r²SCAN+SOC predicts that a neutral Nb vacancy (site 2 of 2) in Nb4AuZnC2 (P-6m2) (32-atom cell, from the pure elements) (remark: doubtful: it includes the strain energy of another functional's geometry) has a ΔEf of 3.76 eV.